formula & system & functional & remark & result \\
\hline
Zn at the fcc Cu Σ13 (431)[-111] symmetric tilt boundary & substituting on the most compressed Cu site, one solute atom per 0.98 nm² & r2SCAN meta-GGA & this method missed its lab check & segregation energy from a substitutional site in bulk Cu (negative if bound) 0.00 eV \\
amorphous phase of InGaZnO4 (270 K/ps quench) & Zn atom (bonded to 4 O; 3.95 Å from the defect) at an O vacancy with one H 4.0 Å away (charge -1; as H on metal; the missing O was bonded to 2 In and 1 Ga; the metals nearest to the vacant site are Zn at 1.7 Å, In at 2.0 Å, In at 2.5 Å, Zn at 3.0 Å and Ga at 3.5 Å) & LAK on r2SCAN geometries & such values missed their lab check; a learned potential made the glass; it may ionize in a larger cell; metals trap two of the electrons, and in HSE06 such forms are almost never as stable as charge +1 & quadrupole coupling C_Q of ⁶⁷Zn 28.2 MHz \\